Compound  Space group  Case  Theory  Remark  Isotropic ⁴³Ca hyperfine coupling a [MHz]  Anisotropic ⁴³Ca hyperfine constant b (A∥ = a + 2b) [MHz]
alpha-Al2O3  R-3c  C on Al's site next to Ca on Al's site, charge -3, spin 1/2, about C1 symmetry, nucleus: Ca with 6 O at 2.06 to 2.40 Å and 1 C at 2.75 Å, part of the defect, 2.75 Å from the atom with the most spin  r²SCAN on HSE06 geometries  the isotropic part lacks core polarization  0.63  -0.12